Simulation summary

Calculations on rubidium bromide (RbBr7) (space group R-3m) with DD-r²SCANH with spin-orbit coupling yield a calculated VBM–CBM gap of 2.37 eV.
Calculations on cesium rubidium telluride (Cs3RbTe4) (space group P-6m2) with DFT-HSE06 yield a calculated VBM–CBM gap of 1.68 eV.